Compound	Space group	Case	Functional	Remark	Result
CuIn2Sb2(001) slab	P21/c, #14	11.2 Å thick film	HISS+SOC	-	work function φ 3.99 eV
Sr3AsSb	Pmmn, #59	-	PET-OMAD-S+D3(BJ) (machine-learned potential)	without LO-TO splitting	maximum zone-center phonon frequency (no LO-TO splitting) 179 cm⁻¹
WPt2Ni	-	(100) film, about 10 Å thick ({110} on the underlying tetragonal axes), with Co for the outermost Ni	hybrid DFT (HSE06)	-	work function φ 5.24 eV
monoclinic tungstia	P21/c, #14	substitutional sodium on the tungsten site (site 2 of 2), substitution level 1/8	DFT (r2SCAN)	-	a-axis length 7.628 Å; cell length b 7.539 Å; unit-cell parameter c 10.61 Å; mean distance between the dopant and its 6 nearest neighbours 2.261 Å; atomic volume change ΔΩ/Ω0 3.089 %
Zr2PdAl	-	(110) slab, ~11 Å thick, outermost Al replaced by In	hybrid DFT (HSE06)	-	work function φ 3.96 eV
Ba2ZrTiO6	Fm-3m	V substituting for Ti, 1 in 4	DFT (r2SCAN)	doubtful: the run may have ended in a false, metastable or unconverged electronic or spin state	substitution energy E_sub 2.60 eV
CaLa2Ni2	Cmmm	(100) surface, 6.2 Å film	HISS	-	DOS near EF (about ±0.2 eV) 0.764 states/eV per atom
LiCaBi(100) slab	Pnma, #62	15.4 Å thick film	MACE-MPA-0 (machine-learned potential)	-	specific surface energy 0.80 J/m²
Si2Se	Cmcm, #63	2D slab, 1-layer-thick film	mTASK	-	VBM depth below vacuum 4.96 eV
Gd3YO6	R-3, #148	substitutional nitrogen on the oxygen site (site 2 of 2), x_N = 8.33%	DD-r2SCANH	-	theoretical energy separation between the highest filled and lowest empty states 3.379 eV; total spin moment per cell 43 μ_B; largest single-site spin moment (m_max) 6.966 μ_B
alpha-NiMoO4	C2/m	Ta substituting for Mo (site 1 of 2), 1 in 4	DFT-PBEsol	-	total spin moment per cell 7 μ_B; largest single-site spin moment (m_max) 1.496 μ_B
La2Pd4GeAs3	C222, #21	substitutional silicon on the arsenic site (5-fold site), substitution level 1/9	SG4	doubtful: it includes the strain energy of another functional's geometry	substitution energy E_sub -0.02 eV
GaAlAsSb	Pmc21	(010) surface, 21.6 Å film	DFT (r2SCAN)	-	specific surface energy 0.52 J/m²
W2Rh9Zn	P4/mmm, #123	-	hybrid DFT (HSE06)	-	formation energy from the elements -0.35 eV per atom
Hf5ZrRu6	Cmmm	(010) surface, 6.8 Å film	GAM	-	work function φ 4.22 eV
MgPb4S2Se3(11-20) slab	R3m, #160	8.3 Å thick film	DFT-PBEsol	doubtful: the cells may differ in a second way, such as a distortion that only some of them made, so their differences needn't come from the stated change	CBM depth below vacuum 3.42 eV